Computed values

* amorphous Al2O3 on amorphous In3GaZn2O8, O atom (bonded to 1 Zn at 1.90 Å and 2 In at 1.99 to 2.08 Å; 2.9 Å from the defect's centre; 1.5 Å into the amorphous In3GaZn2O8 from the interface) at an O vacancy with added 2 H (charge +4; 2.3 Å into the amorphous In3GaZn2O8 from the interface) in a stack: PBEsol ΔSCF on HSE06 geometries (remark: atoms' shifts narrowly missed their lab check; one small model of the interface; includes a wider rearrangement of the stack; an unsure alignment; the passivant doesn't stay bonded at the defect; the defect has rebonded away from its first site) change in the same atom's O 1s binding energy on introducing the defect 0.38 eV, initial-state component of the O 1s CLS vs. the same atom in the defect-free cell 0.30 eV, final-state (screening) contribution to the O 1s binding energy shift relative to the same atom in the defect-free structure 0.08 eV